Crystal; Theory; Density [g/cm³]; Energy above competing phases [meV/atom]
perovskite holmium scandate; r2SCAN+rVV10; 7.14; 7